Computed values

When CaZn15S16 in Pm is calculated with r²SCANh, the density is 3.95 g/cm³ and the energy above competing phases is 33 meV/atom.
When the (310) face of Ti₅N₄ in I4/m is calculated with DFT-r2SCAN, the surface energy is 1.74 J/m².